First-principles data

[r2SCAN] beta-Si3N4 [P63/m], silicon-site osmium, net spin 0 μB at charge -2 and 1 μB at charge -3 (remark: one charge is never the lowest (negative U); the spin is unsure): configuration coordinate displacement ΔQ for the -2/-3 transition = 2.56 amu^½ Å, largest atomic displacement between the -2 and -3 charge states = 0.38 Å
[r2SCAN] baddeleyite-type HfO2, oxygen-site carbon, on the O site with 3 Hf neighbours at a mean 2.08 Å, net spin 0 μB at charge +4 and 1 μB at charge +3, in a metastable form at charge +3 (remark: it has rearranged away from the named sites): configuration coordinate displacement ΔQ for the +4/+3 transition = 2.55 amu^½ Å, largest atomic displacement between the +4 and +3 charge states = 0.17 Å